Computed values

We ran optB88-vdW on Sb$_4$NBr (space group P3m1, no. 156) (in the unit cell of Sb$_4$NI) and found that its D(E) averaged from about 0.4 eV below to about 0.4 eV above E$_F$ is 0.445 states/eV per atom.

When orthorhombic dinickel silicide is calculated with DFT-LDA, the D(E) averaged from about 0.4 eV below to about 0.4 eV above E$_F$ is 0.410 states/eV per atom.

When WNb$_3$Se$_7$Te (space group P3m1, no. 156) (biaxial ε$_∥$ = -1.5%, (0001) plane) is calculated with GFN1-xTB (tight binding), the D(E) averaged from about 0.4 eV below to about 0.4 eV above E$_F$ is 0.843 states/eV per atom, the E(ε) − E(0) is 2.199 meV atom⁻¹ and the average in-plane stress (tensile positive) is -1.601 GPa.

When CoAl (cobalt monoaluminide) (space group R-3m, no. 166) ((10-11)-layered antiferromagnetic order) is calculated with GGA-PBEsol, the D(E) averaged from about 0.4 eV below to about 0.4 eV above E$_F$ is 1.044 states/eV per atom, the largest on-site spin moment is 0.000 μB and the total energy with respect to the ferromagnetically initialised solution is 8.69 meV per Co atom.

When CoPtNi$_6$Si$_8$ (space group Pm, no. 6) (under an applied pressure of 2.5 GPa) is calculated with GGA-PBEsol, the D(E) averaged from about 0.4 eV below to about 0.4 eV above E$_F$ is 0.274 states/eV per atom.

We ran GGA-PBE on TaWMo$_2$Si$_8$ (space group I-4m2, no. 119) (biaxial ε$_∥$ = +2%, (001) plane) (remark: doubtful: the average over energy may be far from the value at the Fermi level itself, and can even change the other way) and found that its D(E) averaged from about 0.4 eV below to about 0.4 eV above E$_F$ is 0.253 states/eV per atom.

When Si$_7$C$_9$ (space group Pmm2, no. 25) is calculated with r²SCAN, the D(E) averaged from about 0.4 eV below to about 0.4 eV above E$_F$ is 0.052 states/eV per atom.

When CdCuSSe (space group R3m, no. 160) is calculated with r²SCAN, the D(E) averaged from about 0.4 eV below to about 0.4 eV above E$_F$ is 0.538 states/eV per atom.

When Co$_2$Ni$_3$Si$_{10}$ (space group I4/mmm, no. 139) is calculated with r²SCAN, the D(E) averaged from about 0.4 eV below to about 0.4 eV above E$_F$ is 0.152 states/eV per atom.

When B$_3$N$_2$As (space group P-6m2, no. 187) is calculated with GFN1-xTB (tight binding), the D(E) averaged from about 0.4 eV below to about 0.4 eV above E$_F$ is 0.111 states/eV per atom.

We ran AM05 on HfTiV$_2$S$_8$ (space group Cmm2, no. 35) and found that its D(E) averaged from about 0.4 eV below to about 0.4 eV above E$_F$ is 0.551 states/eV per atom, its spin polarization ratio near the Fermi energy is 16.67 % and its largest on-site spin moment is 0.399 μB.

When FeS (iron monosulfide) (space group R-3m, no. 166) is calculated with GGA-PBEsol, the D(E) averaged from about 0.4 eV below to about 0.4 eV above E$_F$ is 0.668 states/eV per atom and the largest on-site spin moment is 2.651 μB. Measurements on FeS (hexagonal) find an ordered moment of 4 μB (for Fe, neutron diffraction).

When TiAl$_2$NbCo$_8$ (space group R3m, no. 160) is calculated with GGA-PBEsol, the D(E) averaged from about 0.4 eV below to about 0.4 eV above E$_F$ is 1.266 states/eV per atom, the spin polarization ratio near the Fermi energy is -33.55 % and the largest on-site spin moment is 1.023 μB.

We ran DFT-LDA on Hf$_2$ZrTaSe$_8$ (space group P2/m, no. 10) (-0.5% [010] uniaxial strain) (remark: doubtful) and found that its D(E) averaged from about 0.4 eV below to about 0.4 eV above E$_F$ is 0.279 states/eV per atom.

When Ru2CoNiSi8 (space group P2/m) (at 6 GPa) is calculated with r2SCAN+rVV10, the D(E) averaged from about 0.4 eV below to about 0.4 eV above E$_F$ is 0.347 states/eV per atom.

When MnFe$_2$Pd$_4$Ni$_5$ (space group Pmm2, no. 25) is calculated with PW91, the D(E) averaged from about 0.4 eV below to about 0.4 eV above E$_F$ is 0.814 states/eV per atom, the spin polarization ratio near the Fermi energy is -43.54 % and the largest on-site spin moment is 3.507 μB.

We ran r²SCAN on Nb$_2$TiVO$_8$ (space group Cm, no. 8) and found that its D(E) averaged from about 0.4 eV below to about 0.4 eV above E$_F$ is 0.287 states/eV per atom, its spin polarization ratio near the Fermi energy is 49.57 % and its largest on-site spin moment is 1.386 μB.

When Lu2CoIn3 (space group P63/mmc) (-1.2% uniaxial strain along [0001]) is calculated with GGA-PBEsol, the D(E) averaged from about 0.4 eV below to about 0.4 eV above E$_F$ is 0.682 states/eV per atom, the largest on-site spin moment is 0.034 μB, the E(ε) − E(0) is 1.570 meV atom⁻¹ and the uniaxial stress (+ tensile, − compressive) is -1.940 GPa.

When VWSe2Te2 (space group P3m1) is calculated with GGA-PBE, the D(E) averaged from about 0.4 eV below to about 0.4 eV above E$_F$ is 0.319 states/eV per atom, the spin polarization ratio near the Fermi energy is -28.14 % and the largest on-site spin moment is 1.164 μB.

We ran GGA-PBEsol on Sn$_7$Si$_5$ (space group P3m1, no. 156) (-2.4% [11-20] uniaxial strain) (remark: doubtful: the k-mesh, or the interpolation on it, may be too coarse) and found that its D(E) averaged from about 0.4 eV below to about 0.4 eV above E$_F$ is 0.212 states/eV per atom.

When Ta$_6$C$_5$ (space group C2/m, no. 12) (in the unit cell of W$_6$C$_5$) is calculated with r²SCAN, the D(E) averaged from about 0.4 eV below to about 0.4 eV above E$_F$ is 0.276 states/eV per atom.

When PtNi$_7$Ge$_2$Si$_6$ (space group Pm, no. 6) (biaxial ε$_∥$ = +2.4%, (010) plane) is calculated with RPBE, the D(E) averaged from about 0.4 eV below to about 0.4 eV above E$_F$ is 0.316 states/eV per atom.

We ran r²SCAN on Cr$_3$P (space group I-4, no. 82) (biaxial ε$_∥$ = +1.5%, (001) plane) (remark: doubtful: the average over energy may be far from the value at the Fermi level itself, and can even change the other way) and found that its D(E) averaged from about 0.4 eV below to about 0.4 eV above E$_F$ is 0.942 states/eV per atom.

When TaTi3Zn2Si2 (space group C2/m) is calculated with optB88-vdW, the D(E) averaged from about 0.4 eV below to about 0.4 eV above E$_F$ is 0.630 states/eV per atom.

When Ba$_2$Ni$_5$Ge$_4$ (space group C2/m, no. 12) (biaxial ε$_∥$ = -1.6%, (010) plane) is calculated with rev-vdW-DF2, the D(E) averaged from about 0.4 eV below to about 0.4 eV above E$_F$ is 0.588 states/eV per atom.

When Ta3VS10 (space group P4mm) is calculated with GGA-PBE, the D(E) averaged from about 0.4 eV below to about 0.4 eV above E$_F$ is 0.465 states/eV per atom, the spin polarization ratio near the Fermi energy is 23.34 % and the largest on-site spin moment is 0.893 μB.

When Mg14AlBi (space group P-6m2) is calculated with GGA-PBE, the D(E) averaged from about 0.4 eV below to about 0.4 eV above E$_F$ is 0.418 states/eV per atom.

When Sn2W2S7Se (space group Pm) is calculated with DFT-LDA, the D(E) averaged from about 0.4 eV below to about 0.4 eV above E$_F$ is 0.350 states/eV per atom.

When Ti$_8$Si$_5$Ge$_3$ (space group Pm, no. 6) is calculated with GGA-PBE, the D(E) averaged from about 0.4 eV below to about 0.4 eV above E$_F$ is 0.721 states/eV per atom.

We ran optB86b-vdW on MnNiF$_4$ (space group P4/nbm, no. 125) (remark: doubtful) and found that its D(E) averaged from about 0.4 eV below to about 0.4 eV above E$_F$ is 0.537 states/eV per atom and its spin polarization ratio near the Fermi energy is 100 %.

When BaSr$_2$Ru$_3$O$_9$ (space group P4/mmm, no. 123) is calculated with GGA-PBE, the D(E) averaged from about 0.4 eV below to about 0.4 eV above E$_F$ is 0.519 states/eV per atom, the spin polarization ratio near the Fermi energy is -6.29 % and the largest on-site spin moment is 1.392 μB.

When ZrMn4Al8 (space group I4/mmm) (at 4 GPa) is calculated with GGA-PBEsol, the D(E) averaged from about 0.4 eV below to about 0.4 eV above E$_F$ is 0.634 states/eV per atom.